Computed values

[HSE06] zirconium dioxide (Pca21), carbon-for-oxygen substitution, crystallographic site 4a located at 0.13, 0.43, 0.36 (remark: further charges may be stable): E_ZPL (electron capture, initial charge +3) = 2.79 eV, lattice reorganization energy λ (e⁻ capture, initial q = +3) = 1.16 eV, avg. phonon energy (e⁻ capture at q = +3) = 69 meV, lower-bound Huang-Rhys factor for capture of an electron by the defect with charge +3 = 16.8, classical barrier for nonradiative electron capture in the +3 charge state = 0.58 eV, free-to-bound emission peak (radiative electron capture, initial q = +3) = 1.63 eV